Q: What does r2SCAN with spin–orbit coupling give for electron carriers in Ba<sub>5</sub>OSb<sub>2</sub>Se (#123) (remark: The undoped crystal's own electrons and holes change the coefficient by 10 μV/K or more up to 10¹⁸ per cm³ at 900 K, and the second set's often at heavier doping and lower temperature too. Those values hang on the gap, and on giving electrons and holes the same relaxation time. r2SCAN usually makes a gap too narrow. HSE06 gives these bands a gap of 0.94 eV)?
A: The S at carrier concentration 1e+18 cm⁻³ and T = 300 K is -350 μV/K, the S at carrier concentration 1e+19 cm⁻³ and T = 300 K is -167 μV/K, the S at carrier concentration 1e+20 cm⁻³ and T = 300 K is -48 μV/K and the S at carrier concentration 1e+21 cm⁻³ and T = 300 K is -45 μV/K.

Q: What does r2SCAN with spin–orbit coupling give for electron carriers in potassium zinc orthophosphate (KZnPO<sub>4</sub>) (#33)?
A: The S at carrier concentration 1e+18 cm⁻³ and T = 300 K is -404 μV/K, the S at carrier concentration 1e+19 cm⁻³ and T = 300 K is -213 μV/K and the S at carrier concentration 1e+20 cm⁻³ and T = 300 K is -68 μV/K.

Task: estimate the HSE06 with spin–orbit coupling result for holes in Y4TiO4Se4 (C2/m).
Answer: S at carrier concentration 1e+18 cm⁻³ and T = 300 K 544 μV/K, S at carrier concentration 1e+19 cm⁻³ and T = 300 K 347 μV/K, S at carrier concentration 1e+20 cm⁻³ and T = 300 K 162 μV/K and S at carrier concentration 1e+21 cm⁻³ and T = 300 K 66 μV/K

Q: What does HSE06 with spin–orbit coupling give for holes in the valence band of AsO<sub>5</sub>ScSr (#15)?
A: The S at carrier concentration 1e+18 cm⁻³ and T = 300 K is 716 μV/K, the S at carrier concentration 1e+19 cm⁻³ and T = 300 K is 518 μV/K, the S at carrier concentration 1e+20 cm⁻³ and T = 300 K is 319 μV/K and the S at carrier concentration 1e+21 cm⁻³ and T = 300 K is 116 μV/K.

Task: estimate the HSE06 with spin–orbit coupling result for electron carriers in AgSe<sub>3</sub>SrY (#63).
Answer: S at carrier concentration 1e+18 cm⁻³ and T = 300 K -456 μV/K, S at carrier concentration 1e+19 cm⁻³ and T = 300 K -262 μV/K, S at carrier concentration 1e+20 cm⁻³ and T = 300 K -101 μV/K and S at carrier concentration 1e+21 cm⁻³ and T = 300 K -29 μV/K

Task: estimate the HSE06 with spin–orbit coupling result for holes in the valence band of AuLiMgSn (#216).
Answer: S at carrier concentration 1e+18 cm⁻³ and T = 300 K 0 μV/K, S at carrier concentration 1e+19 cm⁻³ and T = 300 K 0 μV/K, S at carrier concentration 1e+20 cm⁻³ and T = 300 K -1 μV/K and S at carrier concentration 1e+21 cm⁻³ and T = 300 K 0 μV/K

Task: estimate the r2SCAN with spin–orbit coupling result for holes in the valence band of cristobalite-type boron orthophosphate (#82).
Answer: S at carrier concentration 1e+18 cm⁻³ and T = 300 K 829 μV/K, S at carrier concentration 1e+19 cm⁻³ and T = 300 K 630 μV/K, S at carrier concentration 1e+20 cm⁻³ and T = 300 K 433 μV/K and S at carrier concentration 1e+21 cm⁻³ and T = 300 K 240 μV/K

Task: estimate the HSE06 with spin–orbit coupling result for holes in Mg5TeSe4 (I-4m2).
Answer: S at carrier concentration 1e+18 cm⁻³ and T = 300 K 628 μV/K, S at carrier concentration 1e+19 cm⁻³ and T = 300 K 431 μV/K, S at carrier concentration 1e+20 cm⁻³ and T = 300 K 241 μV/K and S at carrier concentration 1e+21 cm⁻³ and T = 300 K 66 μV/K

Task: estimate the HSE06 with spin–orbit coupling result for holes in the valence band of chalcopyrite zinc germanium diphosphide.
Answer: S at carrier concentration 1e+18 cm⁻³ and T = 300 K 468 μV/K, S at carrier concentration 1e+19 cm⁻³ and T = 300 K 284 μV/K, S at carrier concentration 1e+20 cm⁻³ and T = 300 K 138 μV/K and S at carrier concentration 1e+21 cm⁻³ and T = 300 K 41 μV/K

Task: estimate the r2SCAN with spin–orbit coupling result for electron carriers in tungstia (WO<sub>3</sub>) (#57).
Answer: S at carrier concentration 1e+18 cm⁻³ and T = 300 K -518 μV/K, S at carrier concentration 1e+19 cm⁻³ and T = 300 K -322 μV/K, S at carrier concentration 1e+20 cm⁻³ and T = 300 K -145 μV/K and S at carrier concentration 1e+21 cm⁻³ and T = 300 K -22 μV/K

Q: What does r2SCAN with spin–orbit coupling give for holes in the valence band of caesium uranyl chloride (Cs<sub>2</sub>UO<sub>2</sub>Cl<sub>4</sub>) (#12) (remark: The holes are so heavy that they may hop rather than move in bands, which the calculation assumes)?
A: The S at carrier concentration 1e+18 cm⁻³ and T = 300 K is 766 μV/K, the S at carrier concentration 1e+19 cm⁻³ and T = 300 K is 568 μV/K, the S at carrier concentration 1e+20 cm⁻³ and T = 300 K is 369 μV/K and the S at carrier concentration 1e+21 cm⁻³ and T = 300 K is 169 μV/K.

Q: What does r2SCAN with spin–orbit coupling give for holes in the valence band of Cd<sub>3</sub>SSe<sub>2</sub> (#9)?
A: The S at carrier concentration 1e+18 cm⁻³ and T = 300 K is 521 μV/K, the S at carrier concentration 1e+19 cm⁻³ and T = 300 K is 326 μV/K, the S at carrier concentration 1e+20 cm⁻³ and T = 300 K is 152 μV/K and the S at carrier concentration 1e+21 cm⁻³ and T = 300 K is 57 μV/K.